At the hybrid DFT (HSE06) level, MgSnBi2 (I-42d) (remark: doubtful: the k-points may have missed a band edge, or a crossing of bands) shows a calculated HOMO-LUMO gap of 0.020 eV.
According to DFT (PBEsol), Bi substituting for Sn in Cd2SnGeP4 (I-4) (1 in 4) has a calculated HOMO-LUMO gap of 0.000 eV.
According to rev-vdW-DF2, Al-site Si (Si$_{\mathrm{Al}}$) (site 5 of 7) in ordered Ga$_{0.125}$Al$_{0.875}$P$_{0.875}$As$_{0.125}$ (Cm) (14.3% Si-doped) has a calculated HOMO-LUMO gap of 0.000 eV.
At the hybrid DFT (HSE06) level, Sn substituting for Sb (site 1 of 4) in a sheet of Sb4Se3Te3 (12.5% Sn) shows a calculated HOMO-LUMO gap of 0.000 eV.
At the DFT (PBEsol) level, P substituting for S (6-fold site) in Mg6ZrS8 (I4/mmm) (1 in 16) shows a calculated HOMO-LUMO gap of 0.000 eV.
At the BLYP level, ordered InAs$_{0.75}$Sb$_{0.25}$ (P$\bar{4}$m2) shows a calculated HOMO-LUMO gap of 0.000 eV.
According to DFT-LDA, Se-site As (As$_{\mathrm{Se}}$) (site 1 of 7) in ordered In$_{0.625}$Ga$_{0.375}$Te$_{0.125}$Se$_{0.875}$ (Pm) (3.57% As-doped) has a calculated HOMO-LUMO gap of 0.000 eV.
At the DFT (PBEsol) level, Ni-site Pt (Pt$_{\mathrm{Ni}}$) in ScNi$_2$B (P3$_2$12) (on 1 of 18 sublattice sites) shows a calculated HOMO-LUMO gap of 0.000 eV.
At the GAM level, Rh substituting for Cu (site 2 of 2) in kesterite Cu2ZnSnSe4 (I-4) (1 in 10) shows a calculated HOMO-LUMO gap of 0.000 eV.
According to HSE12s, substitutional Cl on the O site (site 4 of 6) in calcium lanthanum ruthenium oxide (Ca2LaRuO6) (Pc) (substituted fraction x = 1/24) (remark: not the ground state) has a calculated HOMO-LUMO gap of 1.653 eV, a M$_{tot}$ per cell of 11 Bohr magnetons and a highest spin magnetic moment among all atomic sites of 1.990 Bohr magnetons.
At the DFT-LDA level, V substituting for Mo (site 1 of 2) in Mo2SnS6 (P3m1) (1 in 8) shows a calculated HOMO-LUMO gap of 0.000 eV.
According to DSH, the neutral Al vacancy (V$_{\mathrm{Al}}$) (site 3 of 4) in InGa$_2$Al$_4$N$_7$ (R3m) (periodic cell with 42 atoms) has a calculated HOMO-LUMO gap of 0.803 eV, a M$_{tot}$ per cell of 3 Bohr magnetons and a highest spin magnetic moment among all atomic sites of 0.628 Bohr magnetons.
At the DFT-LDA level, cubic indium nitride shows a calculated HOMO-LUMO gap of 0.000 eV.
According to DFT (r2SCAN), the neutral Hf vacancy (V$_{\mathrm{Hf}}$) in La$_2$HfO$_5$ (Cmcm) (periodic cell with 48 atoms) (remark: doubtful) has a calculated HOMO-LUMO gap of 0.267 eV.
According to mBEEF, the neutral Sb vacancy (V$_{\mathrm{Sb}}$) (site 2 of 5) in ordered In$_{0.125}$Ga$_{0.875}$As$_{0.375}$Sb$_{0.625}$ (Pm) (periodic cell with 32 atoms) has a calculated HOMO-LUMO gap of 0.000 eV.
At the evGW0@r²SCAN level, Hf-site W (W$_{\mathrm{Hf}}$) in ferroelectric orthorhombic hafnium oxide (on 1 of 8 sublattice sites) shows a calculated HOMO-LUMO gap of 3.025 eV.